Calculated properties

Ru (0001), bare, reaction RuO4 → RuO3* + O* at a full inhibitor layer of pyridine (bound by pyridine → pyridine*; 2.5 per nm²), lateral cell area 1.57 nm², under 10 Pa of gas by transition-state theory on optB88-vdW//r2SCAN+rVV10 (remark: not checked against measurements; an unconfirmed saddle; its electronic state is in doubt; other bonds change too; with estimated vibrations) => log10 k$_r$ (reverse reaction, k$_r$ in s⁻¹) at 250 °C 9.8, log10 of the probability of reaction per gas-surface collision at 250 °C 0.0